formula	symmetry	system	functional	result
Ti2AgAu	P2/m	2 + 2 superlattice	DFT (PBEsol)	electronic DOS in a window of about ±0.4 eV centered on the Fermi energy 1.141 states/eV per atom; spin polarization near the Fermi level 3.67 %; largest local magnetic moment (spin contribution) 0.442 Bohr magnetons
Hf2NiCu3AlGa	P3m1	3 + 3 superlattice	r2SCAN meta-GGA	electronic DOS in a window of about ±0.4 eV centered on the Fermi energy 0.404 states/eV per atom
anti-CdI2-type Ti2O	-	-	TPSS	electronic DOS in a window of about ±0.4 eV centered on the Fermi energy 0.410 states/eV per atom
Ta5V5Ru2	Pmmm	1 + 1 superlattice	r2SCAN meta-GGA	electronic DOS in a window of about ±0.4 eV centered on the Fermi energy 0.929 states/eV per atom